DFT results

According to PET-OMat-S (machine-learned potential), SrRuGe3 [I4mm] has a Hill-averaged shear modulus G_H of 26.72 GPa, a polycrystalline Young's modulus (Hill) of 71.40 GPa, an elastic stiffness c11 of 103.6 GPa, an elastic stiffness c12 of 52.69 GPa, an elastic stiffness c13 of 58.73 GPa and an elastic stiffness c33 of 106.5 GPa. According to DFT (LDA), F6 Y1 Zr1 [Fm-3m] (+1% [110] uniaxial strain) has a density of states N(E) averaged over approximately E_F ± 0.2 eV of 0.878 states/eV per atom. According to SevenNet-0 (machine-learned potential), Ge3 Pb1 Si3 Sn1 [Pm] (+1.6% (001) biaxial strain) (remark: without LO-TO splitting) has a maximum zone-center phonon frequency (no LO-TO splitting) of 334 cm⁻¹. According to DFT-PBEsol, As2 Cs1 Mg4 P1 [P4/mmm] has a K_0 of 30 GPa. According to CHGNet 0.3.0 (machine-learned potential), Fe2 Na2 O1 Te2 [I4/mmm] has a K_0 of 42 GPa. At the DFT-r2SCAN level, Al1 La2 Lu1 S6 [R3] (remark: without LO-TO splitting) shows a maximum zone-center phonon frequency (no LO-TO splitting) of 369 cm⁻¹. According to mTASK, rock salt lead sulfide (-2% (111) biaxial strain) has a theoretical electronic band gap of 1.01 eV. As measured, unstrained PbS (Fm-3m) has a band gap of 0.41 eV (direct). At the DD-r2SCANH level, ordered Sc0.4Ga0.6N [Imm2] shows a theoretical E_g^dir of 4.111 eV.